| Crystal | Space group | Case | Method | Result |
|---|---|---|---|---|
| InGaPSb | Pmm2 | - | PBEsol | longest P bond length in the first coordination shell 2.569 angstrom |
| Al2B4N5P | Cm | biaxial ε∥ = +0.8%, (001) plane | rev-vdW-DF2 | longest P bond length in the first coordination shell 1.963 angstrom; strain perpendicular to the (001) plane -2.060 % |
| InAlPSb | Pmm2 | -1% strain applied along the [001] axis | PBEsol | longest P bond length in the first coordination shell 2.578 angstrom; mean lateral strain ε_lat 0.339 % |
| Ga3Al3N2P4 | Cm | biaxial ε∥ = +0.8%, (010) plane | LDA | longest P bond length in the first coordination shell 2.446 angstrom; strain perpendicular to the (010) plane -0.542 % |
| Ga3AlP2As2 | Pm | +1.6% biaxial strain in the (001) plane | PBE | longest P bond length in the first coordination shell 2.440 angstrom; strain perpendicular to the (001) plane -0.764 % |